With r²SCAN, we obtain for CaBi2O6 (space group P42/mnm) a computed E_gap (HOMO-LUMO) of 0.088 eV.